We ran r²SCAN+rVV10 on C10H4F2I2N2 (#15) and found that its quadrupole coupling size (I) is 1975 MHz, its highest NQR line (I) is 590 MHz, its field gradient Vzz (F) is 26.7 ×10²¹ V/m² and its field gradient's asymmetry (F) is 0.22.

When F12Ga3K2Li (#166) is calculated with r2SCAN, the quadrupole coupling size (Li) is 0.047 MHz, the highest NQR line (Li) is 0.024 MHz, the field gradient Vzz (Ga) is -8.98 ×10²¹ V/m², the field gradient's asymmetry (Ga) is 0.06, the quadrupole coupling size (Ga) is 37.1 MHz and the highest NQR line (Ga) is 18.6 MHz.

When Hf3N6NbZr2 (#12) is calculated with r2SCAN, the quadrupole coupling size (Nb) is 3.93 MHz and the highest NQR line (Nb) is 0.652 MHz.

When Sr6Cr9O2S22 (R-3) is calculated with r2SCAN, the quadrupole coupling size (O) is 1.29 MHz and the highest NQR line (O) is 0.388 MHz.

We ran r2SCAN on Sc2MgBi (P4/mmm) and found that its quadrupole coupling size (Mg) is 8.01 MHz, its highest NQR line (Mg) is 2.40 MHz, its field gradient Vzz (Bi) is 28.0 ×10²¹ V/m², its field gradient's asymmetry (Bi) is 0.00, its quadrupole coupling size (Bi) is 286 MHz and its highest NQR line (Bi) is 47.7 MHz.

We ran r2SCAN on Hf2MoZn (#123) and found that its quadrupole coupling size (Mo) is 4.38 MHz, its highest NQR line (Mo) is 1.31 MHz, its field gradient Vzz (Zn) is -0.07 ×10²¹ V/m², its field gradient's asymmetry (Zn) is 0.00, its quadrupole coupling size (Zn) is 0.219 MHz and its highest NQR line (Zn) is 0.066 MHz.

When CsLaO2 (#194) is calculated with r2SCAN, the quadrupole coupling size (La) is 103 MHz, the highest NQR line (La) is 22.1 MHz, the field gradient Vzz (O) is 0.97 ×10²¹ V/m², the field gradient's asymmetry (O) is 0.00, the quadrupole coupling size (O) is 0.603 MHz and the highest NQR line (O) is 0.181 MHz.

When RbLiCoO3 (Cmcm) is calculated with r²SCAN+U, the quadrupole coupling size (Li) is 0.047 MHz, the highest NQR line (Li) is 0.025 MHz, the field gradient Vzz (Co) is 6.33 ×10²¹ V/m², the field gradient's asymmetry (Co) is 0.14, the quadrupole coupling size (Co) is 64.3 MHz and the highest NQR line (Co) is 13.7 MHz.